Calculated properties

compound & symmetry & system & method & remark & l = 1 component of the spin population in the atom's PAW sphere [electrons] \\
\hline
HfO₂ & Pca2₁ & nitrogen–vacancy complex (N(O)–V(O)), charge 0, spin 1/2, on the O site with 3 Hf at a mean 2.10 Å and the O site with 4 Hf at a mean 2.18 Å, about C1 symmetry, nucleus: O with 3 Hf at 2.06 to 2.15 Å, 2.1 Å from the atom with the most spin & HSE06 hybrid DFT & the electron may be partly the host's own & 0.013 \\
alpha-quartz SiO₂ & P3₂21 & fluorine–fluorine complex (F(O)–Fᵢ), charge -1, spin 1/2, about C1 symmetry, nucleus: O with 2 Si at 1.59 to 1.69 Å, 3.95 Å from the atom with the most spin & HSE06 hybrid DFT & this charge is never the stable one & 0.004 \\